compound & system & method & remark & result \\
\hline
isolated neutral Be–Rb atom pair & for the lowest-energy unrestricted determinant found & scalar-relativistic CCSD(T) & unlike r2SCAN's & N$_α$ − N$_β$ at R = 0.8 Å 1; N$_α$ − N$_β$ at R = 1.1 Å 1; N$_α$ − N$_β$ at R = 1.2 Å 1; N$_α$ − N$_β$ at R = 1.3 Å 1; N$_α$ − N$_β$ at R = 1.4 Å 1; N$_α$ − N$_β$ at R = 1.5 Å 1 \\
isolated neutral Ar–Cs atom pair & for the lowest-energy unrestricted determinant found & scalar-relativistic Hartree-Fock & unlike r2SCAN's & N$_α$ − N$_β$ at R = 0.25 Å 3 \\
isolated neutral Mo–Cs atom pair & for the lowest-energy unrestricted determinant found & scalar-relativistic MP2 & unlike r2SCAN's & N$_α$ − N$_β$ at R = 1.3 Å 1 \\
isolated neutral Rb–Nb atom pair & for the lowest-energy unrestricted determinant found & scalar-relativistic r2SCAN & - & N$_α$ − N$_β$ at R = 2.2 Å 6; N$_α$ − N$_β$ at R = 2.4 Å 6; N$_α$ − N$_β$ at R = 2.6 Å 6; N$_α$ − N$_β$ at R = 2.8 Å 6 \\
an isolated pair of neutral He and Cs atoms & lowest electronic state found, spin-unrestricted & scalar-relativistic r2SCAN & - & N$_α$ − N$_β$ at R = 1 Å 1; N$_α$ − N$_β$ at R = 1.1 Å 1; N$_α$ − N$_β$ at R = 1.2 Å 1; N$_α$ − N$_β$ at R = 1.3 Å 1; N$_α$ − N$_β$ at R = 1.4 Å 1; N$_α$ − N$_β$ at R = 1.5 Å 1 \\
an isolated pair of neutral C and Mg atoms & lowest electronic state found, spin-unrestricted & scalar-relativistic Hartree-Fock & unlike r2SCAN's & N$_α$ − N$_β$ at R = 0.8 Å 2; N$_α$ − N$_β$ at R = 0.9 Å 2; N$_α$ − N$_β$ at R = 1 Å 2 \\
an isolated pair of neutral Ca and In atoms & lowest electronic state found, spin-unrestricted & scalar-relativistic CCSD(T) & unlike r2SCAN's & N$_α$ − N$_β$ at R = 1.1 Å 1; N$_α$ − N$_β$ at R = 1.2 Å 1; N$_α$ − N$_β$ at R = 1.4 Å 3; N$_α$ − N$_β$ at R = 2.6 Å 1 \\
isolated neutral Ca–Mn atom pair & for the lowest-energy unrestricted determinant found & scalar-relativistic CCSD(T) & less sure, as one determinant describes the pair poorly; unlike r2SCAN's & N$_α$ − N$_β$ at R = 2.2 Å 5 \\
an isolated pair of neutral Br and Tl atoms & lowest electronic state found, spin-unrestricted & scalar-relativistic r2SCAN & - & N$_α$ − N$_β$ at R = 1.6 Å 0.00; N$_α$ − N$_β$ at R = 1.8 Å 0.00; N$_α$ − N$_β$ at R = 2 Å 0.00; N$_α$ − N$_β$ at R = 2.2 Å 0.00 \\
isolated neutral O–Rh atom pair & for the lowest-energy unrestricted determinant found & scalar-relativistic LDA & unlike r2SCAN's & N$_α$ − N$_β$ at R = 1.1 Å 1 \\
an isolated pair of neutral Ga and Cs atoms & lowest electronic state found, spin-unrestricted & scalar-relativistic r2SCAN & - & N$_α$ − N$_β$ at R = 2.6 Å 2; N$_α$ − N$_β$ at R = 2.8 Å 2 \\
isolated neutral Y–Ru atom pair & for the lowest-energy unrestricted determinant found & scalar-relativistic r2SCAN & spin-contaminated, so the true ground state's may differ & N$_α$ − N$_β$ at R = 0.4 Å 1 \\
an isolated pair of neutral Fe and Pt atoms & lowest electronic state found, spin-unrestricted & scalar-relativistic LDA & unlike r2SCAN's & N$_α$ − N$_β$ at R = 1.4 Å 2 \\
isolated neutral Ne–Cu atom pair & for the lowest-energy unrestricted determinant found & scalar-relativistic r2SCAN & - & N$_α$ − N$_β$ at R = 1 Å 1; N$_α$ − N$_β$ at R = 1.1 Å 1; N$_α$ − N$_β$ at R = 1.2 Å 1; N$_α$ − N$_β$ at R = 1.3 Å 1; N$_α$ − N$_β$ at R = 1.4 Å 1; N$_α$ − N$_β$ at R = 1.5 Å 1 \\
an isolated pair of neutral Ge and Ba atoms & lowest electronic state found, spin-unrestricted & scalar-relativistic ωB97M-V & unlike r2SCAN's & N$_α$ − N$_β$ at R = 0.45 Å 2; N$_α$ − N$_β$ at R = 2.4 Å 0.00 \\
isolated neutral Tc–I atom pair & for the lowest-energy unrestricted determinant found & scalar-relativistic CCSD(T) & unlike r2SCAN's & N$_α$ − N$_β$ at R = 1.5 Å 0.00; N$_α$ − N$_β$ at R = 1.6 Å 4 \\